When C on O's site in bixbyite In2O3 [Ia-3] (charge +3, spin 1/2, about C1 symmetry, nucleus: In with 3 O at 2.01 to 2.32 Å and 1 C at 2.12 Å, with the most spin) is calculated with DD-PBE0 on HSE06 geometries (remark: this charge is never the stable one), the CQ(¹¹⁵In) is 320 MHz and the net spin within the atom's Voronoi cell is 0.251 electrons.